AlAsSiS (P3m1, #156) | r²SCAN+D3(BJ) | calculated E_gap 1.35 eV
RuLaSrBaO6 (F-43m, #216) | r²SCAN+rVV10 (remark: not the ground state) | calculated E_gap 0.91 eV